{"compound": "Mg₅Cd", "space_group": "Amm2", "method": "DFT (PBEsol)", "average volume per atom [A^3/atom]": 21.8}